Calculated properties

| formula | symmetry | functional | result |
|---|---|---|---|
| Lu3BC3 | Cmcm | r²SCAN | imaginary dielectric function ε_2 (interband only) at 0.5 eV 6.1; imaginary dielectric function ε_2 (interband only) at 0.75 eV 5.2; imaginary dielectric function ε_2 (interband only) at 1 eV 6.6; imaginary dielectric function ε_2 (interband only) at 1.25 eV 9.6; imaginary dielectric function ε_2 (interband only) at 1.5 eV 12; imaginary dielectric function ε_2 (interband only) at 2 eV 9.6 |
| Al1 La2 Rh1 | Amm2, No. 38 | r²SCAN | shortest Rh–Al bond length 2.55 Å; shortest La–Rh bond length 2.70 Å |